compound & case & method & remark & result \\
\hline
OH-terminated amorphous HfO₂ (6.7 OH nm⁻²) & reaction O-[C5H13O2Si]* + Hf(NEtMe)4 → O-Hf(NEtMe)3* + [C5H13O2Si]NEtMe* (Hf(NEtMe)4 = tetrakis(ethylmethylamido)hafnium) at a full inhibitor layer of trimethoxy(propyl)silane (bound by Si(nPr)(OMe)3 + H* → SiC5H13O2* + CH4O; 2.5 per nm²), less one molecule per cell,, 1.19 nm² cell, gas at 10 Pa & transition-state theory on optB88-vdW//r2SCAN+rVV10 & not checked against measurements; a by-product's leaving isn't counted; an unconfirmed saddle; crowded by its periodic images; one patch of a glass that a learned potential made; other bonds change too; the product can fall back, so it assumes a further step that takes 1 s; with estimated vibrations & common logarithm of the net per-site reaction rate in s⁻¹ at 250 °C, competition from other reactions ignored -13.7; common logarithm of the net per-site reaction rate in s⁻¹ at 350 °C, competition from other reactions ignored -14.4 \\
bare TiN(100) surface & reaction MoCl5 → MoCl4* + Cl* at a full inhibitor layer of phenol (bound by phenol → C6H5O* + ½ H2; 5.6 per nm²), 1.78 nm² cell, gas at 10 Pa & transition-state theory on r2SCAN+rVV10 & not checked against measurements; from a constrained structure, not a true saddle; its electronic state is in doubt; the adsorbed precursor is ionized, so this holds only at about one per cell; the final products' energy is unknown; the top may be a constrained point on the way into the layer; with estimated vibrations & common logarithm of the net per-site reaction rate in s⁻¹ at 250 °C, competition from other reactions ignored -36.6; common logarithm of the net per-site reaction rate in s⁻¹ at 400 °C, competition from other reactions ignored -28.9; common logarithm of the net per-site reaction rate in s⁻¹ at 550 °C, competition from other reactions ignored -24.0 \\
OH-terminated amorphous SiO₂ (4.1 OH nm⁻²) & reaction O-H* + MoCl5 → O-MoCl4* + HCl at a full inhibitor layer of octylphosphonic acid (bound by OctPO3H2 + OH* → PC8H18O3* + H2O; 4.1 per nm²), less one molecule per cell,, 1.45 nm² cell, gas at 10 Pa & transition-state theory on rev-vdW-DF2//r2SCAN+rVV10 & not checked against measurements; an unconfirmed saddle; one patch of a glass that a learned potential made; the reference layer relaxed to a lower form; the separated products may be too high; the slab has a lower form; with estimated vibrations & common logarithm of the net per-site reaction rate in s⁻¹ at 250 °C, competition from other reactions ignored -6.9; common logarithm of the net per-site reaction rate in s⁻¹ at 400 °C, competition from other reactions ignored -5.6; common logarithm of the net per-site reaction rate in s⁻¹ at 550 °C, competition from other reactions ignored -4.7 \\
clean (111) surface of copper & reaction SiH3(NSi2H6) → SiH3* + NSi2H6* at a full inhibitor layer of aniline (bound by aniline → C6H6N* + ½ H2; 5.4 per nm²), 1.48 nm² cell, gas at 10 Pa & transition-state theory on optB88-vdW//r2SCAN+rVV10 & not checked against measurements; from a constrained structure, not a true saddle; the final products' energy is unknown; the top may be a constrained point on the way into the layer; with estimated vibrations & common logarithm of the net per-site reaction rate in s⁻¹ at 150 °C, competition from other reactions ignored -63.9; common logarithm of the net per-site reaction rate in s⁻¹ at 250 °C, competition from other reactions ignored -51.7; common logarithm of the net per-site reaction rate in s⁻¹ at 350 °C, competition from other reactions ignored -43.3 \\
clean (110) surface of tungsten & reaction [C4H9S]* + MoO2Br2 → Br* + [C4H9S]MoO2Br* at a full inhibitor layer of butanethiol (bound by BuSH → C4H9S* + ½ H2; 6.1 per nm²), less one molecule per cell,, 1.48 nm² cell, gas at 10 Pa & transition-state theory on r2SCAN+rVV10 & not checked against measurements; from a constrained structure, not a true saddle; the adsorbed precursor is ionized, so this holds only at about one per cell; the reference layer relaxed to a lower form; the top may be a constrained point on the way into the layer; with estimated vibrations & common logarithm of the net per-site reaction rate in s⁻¹ at 250 °C, competition from other reactions ignored 3.1; common logarithm of the net per-site reaction rate in s⁻¹ at 400 °C, competition from other reactions ignored 2.1; common logarithm of the net per-site reaction rate in s⁻¹ at 550 °C, competition from other reactions ignored 1.6 \\
clean (0001) surface of ruthenium & reaction CCTBA → Co2(CO)5(C6H10)* + CO* (CCTBA = dicobalt hexacarbonyl tert-butylacetylene) at a full inhibitor layer of butanethiol (bound by BuSH → C4H9S* + ½ H2; 5.7 per nm²), 1.57 nm² cell, gas at 10 Pa & transition-state theory on optB88-vdW//r2SCAN+rVV10 & not checked against measurements; a surface atom is drawn up, over an unknown barrier; from a constrained structure, not a true saddle; the final products' energy is unknown; the inhibitors move aside, over an unknown barrier; with estimated vibrations & common logarithm of the net per-site reaction rate in s⁻¹ at 150 °C, competition from other reactions ignored -59.8; common logarithm of the net per-site reaction rate in s⁻¹ at 250 °C, competition from other reactions ignored -49.5; common logarithm of the net per-site reaction rate in s⁻¹ at 350 °C, competition from other reactions ignored -42.4 \\